DFT results

AgNiSe3 [C2/m, #12]
functional: MACE-MPA-0 (machine-learned potential)
Hill shear modulus: 15.45 GPa
modulus of elasticity (Hill average): 43.22 GPa
Poisson's ratio (Voigt–Reuss–Hill average): 0.399
v_L (polycrystal): 3.741 km/s
aggregate shear-wave velocity V_S: 1.537 km/s
elastic-constant Debye temperature T_D: 189.3 K

S5Sc8Se2Te3 [P1, #1]
functional: MACE-MPA-0 (machine-learned potential)
Hill shear modulus: 37.12 GPa
modulus of elasticity (Hill average): 90.98 GPa
highest Γ-point phonon frequency of the simulation cell: 283.1 cm-1
excess enthalpy over a mechanical mixture of C2/m Sc4Te4Se and C2/m Sc4S4Se: 32.10 meV/atom
Poisson's ratio (Voigt–Reuss–Hill average): 0.226
v_L (polycrystal): 4.900 km/s

AlCo2Cu5 [R-3m, #166]
functional: EAM (force field)
Hill shear modulus: 36.17 GPa
modulus of elasticity (Hill average): 96.79 GPa
c11: 166.7 GPa
c12: 73.69 GPa
c13: 53.10 GPa
c33: 204.2 GPa

Ga3O9ScY2 [P6_3, #173]
functional: MACE-MPA-0 (machine-learned potential)
Hill shear modulus: 76.08 GPa
modulus of elasticity (Hill average): 197.4 GPa
highest Γ-point phonon frequency of the simulation cell: 670.5 cm-1
excess enthalpy over a mechanical mixture of P63cm YGaO3 and P63cm ScGaO3: -2.072 meV/atom
Poisson's ratio (Voigt–Reuss–Hill average): 0.297
v_L (polycrystal): 7.111 km/s